First-principles data

Calculations on an O vacancy in a stack of amorphous Al2O3 between Ru(0001) electrodes (5.5 Å from the electrode's outer plane at interface 2, in the amorphous Al2O3, at a site bonded to 3 Al, 10.5×10¹³ per cm²) with HSE06 (remark: one site in one model; the charge is unsure; run without spin) yield a defect charge state with EF aligned to the electrode Fermi level of 2 e.
Calculations on La occupying one Hf site in a monoclinic HfO2(010) stack with Mo(110) top and bottom electrodes and extra O at an areal density of 5.6 nm⁻² (within the monoclinic HfO2 layer, d = 10.6 Å from the electrode's outermost plane, interface 2, 7 O neighbours, 9.4×10¹³ cm^-2) with LAK (remark: one site in one model) yield a defect charge state with EF aligned to the electrode Fermi level of -1 e, a Bader charge transfer from defect to electrode, in electrons gained by the electrode of -0.41 and a Bader charge on La of 2.17 e.
With HSE06, we obtain for an O vacancy in a stack of amorphous ZrO2 between TiN(001) electrodes with 5.2 more O per nm² (5.9 Å from the electrode's outer plane at interface 2, in the amorphous ZrO2, at a site bonded to 4 Zr, 8.6×10¹³ per cm²) (remark: one site in one model) a defect charge state with EF aligned to the electrode Fermi level of 2 e, a Bader charge transfer from defect to electrode, in electrons gained by the electrode of 0.71 and a shortest distance across the vacancy, Zr-Zr of 3.66 Å.
With HSE06, we obtain for N on O's site in a stack of orthorhombic Hf0.5Zr0.5O2 between W(001) electrodes with 6.0 more O per nm² (orthorhombic Hf0.5Zr0.5O2 side of interface 2, 9.1 Å from the outer electrode plane, site with 2 Hf and 1 Zr nearest neighbors, sheet density 7.5×10¹³ cm⁻²) (remark: one site in one model) a defect charge state with EF aligned to the electrode Fermi level of -1 e, a Bader charge transfer from defect to electrode, in electrons gained by the electrode of -0.43, a closest-neighbor bond length of the N atom, to Zr of 2.03 Å and a Bader charge on N of -1.74 e.
With HSE06, we obtain for interstitial O in a stack of a-SiO2 between Mo(110) electrodes, O-enriched by 1.8 per nm² (site 7.3 Å from the electrode's outer plane (interface 1, in a-SiO2), 8.9×10¹³ /cm²) (remark: one site in one model; includes another atom's leaving its site; only metastable here) a defect charge state with EF aligned to the electrode Fermi level of -1 e, a Bader charge transfer from defect to electrode, in electrons gained by the electrode of -0.38, a closest-neighbor bond length of the O atom, to Si of 1.65 Å and a Bader charge on O of -0.88 e.
Calculations on an O vacancy in a stack of amorphous HfO2 sandwiched between W(110) electrodes, with an excess of 6.2 O per nm² (in a-HfO2, 8.0 Å from the outermost atomic plane of the electrode at interface 2, coordinated by 3 Hf, 8.8×10¹³ cm⁻²) with HSE06 (remark: one site in one model) yield a defect charge state with EF aligned to the electrode Fermi level of 0.00 e, a Bader charge transfer from defect to electrode, in electrons gained by the electrode of -0.01 and a shortest distance across the vacancy, Hf-Hf of 3.36 Å.
With LAK, we obtain for an O vacancy in a stack of amorphous Al2O3 sandwiched between W(110) electrodes, with an excess of 6.2 O per nm² (in a-Al2O3, 5.4 Å from the outermost atomic plane of the electrode at interface 1, coordinated by 4 Al, 8.8×10¹³ cm⁻²) (remark: one site in one model) a defect charge state with EF aligned to the electrode Fermi level of 2 e.
Calculations on single missing O atom in a stack of monoclinic HfO2(010) between two TiN(001) electrodes with 3.7 further O atoms per nm² (within the monoclinic HfO2 layer, d = 6.7 Å from the electrode's outermost plane, interface 2, 3 Hf neighbours, 9.4×10¹³ cm^-2) with HSE06 (remark: one site in one model; the charge is unsure) yield a defect charge state with EF aligned to the electrode Fermi level of 2 e.
Calculations on H interstitial in an Pt(111)/amorphous Al2O3/Pt(111) stack (site 8.7 Å from the electrode's outer plane (interface 1, in a-Al2O3), 9.9×10¹³ /cm²) with LAK (remark: one site in one model; run without spin) yield a defect charge state with EF aligned to the electrode Fermi level of 1 e, a Bader charge transfer from defect to electrode, in electrons gained by the electrode of 0.55 and a Bader charge on H of 0.63 e.
Calculations on substitutional Ti on the Hf site in the TiN(111)/orthorhombic Hf0.5Zr0.5O2/TiN(111) stack with 5.6 extra O atoms per nm² (defect density 6.3×10¹³ cm⁻², site with O coordination number 7 in orthorhombic-phase Hf0.5Zr0.5O2, 7.7 Å from the outer plane of the electrode at interface 1) with HSE06 (remark: one site in one model; includes a false magnetism of the electrode) yield a defect charge state with EF aligned to the electrode Fermi level of -1 e, a Bader charge transfer from defect to electrode, in electrons gained by the electrode of -0.39, a closest-neighbor bond length of the Ti atom, to O of 2.03 Å and a Bader charge on Ti of 2.11 e.
With HSE06, we obtain for O interstitial in an Pt(111)/amorphous HfO2/Pt(111) stack (site 9.3 Å from the electrode's outer plane (interface 2, in a-HfO2), 9.9×10¹³ /cm²) (remark: one site in one model; the defect moves or rebonds away from this site; includes another atom's leaving its site; the charge is unsure; run without spin) a defect charge state with EF aligned to the electrode Fermi level of -2 e.
With LAK, we obtain for Al on Hf's site in a stack of amorphous HfO2 and amorphous SiO2 between TiN(001) electrodes with 1.7 more O per nm² (11.1 Å from the electrode's outer plane at interface 1 (with the amorphous HfO2) and 1.1 Å from the boundary between the oxides, in the amorphous HfO2, at a site bonded to 6 O, 8.6×10¹³ per cm²) (remark: one site in one model) a defect charge state with EF aligned to the electrode Fermi level of -1 e, a Bader charge transfer from defect to electrode, in electrons gained by the electrode of -0.42 and a Bader charge on Al of 2.60 e.
With LAK, we obtain for La on Hf's site in a stack of amorphous HfO2 between Ru(0001) electrodes (9.4 Å from the electrode's outer plane at interface 2, in the amorphous HfO2, at a site bonded to 7 O, 10.5×10¹³ per cm²) (remark: one site in one model) a defect charge state with EF aligned to the electrode Fermi level of -1 e, a Bader charge transfer from defect to electrode, in electrons gained by the electrode of -0.40 and a Bader charge on La of 2.21 e.
With r2SCAN, we obtain for V_O in Mo(110)/a-Al2O3/Mo(110) (in a-Al2O3, 7.3 Å from the outermost atomic plane of the electrode at interface 2, coordinated by 3 Al, 8.9×10¹³ cm⁻²) (remark: one site in one model) a defect charge state with EF aligned to the electrode Fermi level of 0.00 e, a Bader charge transfer from defect to electrode, in electrons gained by the electrode of -0.01 and a shortest distance across the vacancy, Al-Al of 2.62 Å.
With HSE06, we obtain for V_O in a TaC(001)/m-HfO2(001)/TaC(001) stack (within the monoclinic HfO2 layer, d = 4.7 Å from the electrode's outermost plane, interface 2, 3 Hf neighbours, 7.5×10¹³ cm^-2) (remark: one site in one model; the charge is unsure) a defect charge state with EF aligned to the electrode Fermi level of 1 e.
With LAK, we obtain for H-for-O substitution in the Ru(0001)/a-SiO2/Ru(0001) stack (excess O: 1.1 nm⁻²) (in a-SiO2, 10.3 Å from the outermost atomic plane of the electrode at interface 1, coordinated by 2 Si, 10.5×10¹³ cm⁻²) (remark: one site in one model; another charge is nearly as low) a defect charge state with EF aligned to the electrode Fermi level of 0.00 e, a Bader charge transfer from defect to electrode, in electrons gained by the electrode of 0.00 and a Bader charge on H of -0.72 e.
With HSE06, we obtain for substitutional Al on the Hf site in the Ti3AlC(001)/m-HfO2(001)/Ti3AlC(001) metal–insulator–metal stack (within the monoclinic HfO2 layer, d = 5.2 Å from the electrode's outermost plane, interface 1, 7 O neighbours, 7.5×10¹³ cm^-2) (remark: one site in one model; run without spin) a defect charge state with EF aligned to the electrode Fermi level of -1 e, a Bader charge transfer from defect to electrode, in electrons gained by the electrode of -0.10, a closest-neighbor bond length of the Al atom, to O of 1.85 Å and a Bader charge on Al of 2.58 e.
With r2SCAN, we obtain for a V_O defect in the TiN(001)–a-Ta2O5–TiN(001) sandwich (in a-Ta2O5, 9.0 Å from the outermost atomic plane of the electrode at interface 1, coordinated by 3 Ta, 8.6×10¹³ cm⁻²) (remark: one site in one model; only metastable here; the oxide holds a little charge at the Fermi level) a defect charge state with EF aligned to the electrode Fermi level of 0.00 e.
Calculations on F on O's site in a stack of amorphous Al2O3 between TaN(001) electrodes with 4.8 more O per nm² (8.9 Å from the electrode's outer plane at interface 1, in the amorphous Al2O3, at a site bonded to 3 Al, 8.0×10¹³ per cm²) with LAK (remark: one site in one model) yield a defect charge state with EF aligned to the electrode Fermi level of 1 e, a Bader charge transfer from defect to electrode, in electrons gained by the electrode of 0.40 and a Bader charge on F of -0.95 e.
Calculations on an O vacancy in a stack of amorphous Al2O3 between TiN(001) electrodes with 5.2 more O per nm² (7.7 Å from the electrode's outer plane at interface 2, in the amorphous Al2O3, at a site bonded to 4 Al, 8.6×10¹³ per cm²) with LAK (remark: one site in one model; only metastable here) yield a defect charge state with EF aligned to the electrode Fermi level of 2 e and a Bader charge transfer from defect to electrode, in electrons gained by the electrode of 0.74.
Calculations on V_O in a TaN(001)/m-HfO2(001)/TaN(001) stack (within the monoclinic HfO2 layer, d = 6.2 Å from the electrode's outermost plane, interface 2, 3 Hf neighbours, 7.5×10¹³ cm^-2) with r2SCAN (remark: one site in one model) yield a defect charge state with EF aligned to the electrode Fermi level of 0.00 e and a shortest distance across the vacancy, Hf-Hf of 3.27 Å.
Calculations on interstitial H in a stack of amorphous ZrO2 between Pt(111) electrodes (7.8 Å from the electrode's outer plane at interface 2, in the amorphous ZrO2, 9.9×10¹³ per cm²) with HSE06 (remark: one site in one model; run without spin) yield a defect charge state with EF aligned to the electrode Fermi level of 1 e, a Bader charge transfer from defect to electrode, in electrons gained by the electrode of 0.42, a closest-neighbor bond length of the H atom, to O of 0.970 Å and a Bader charge on H of 0.61 e.